Computed values

Ag₂MgSnSe₄ (I4̄2m); an optimally tuned hybrid with spin-orbit coupling; calculated band gap 1.3 eV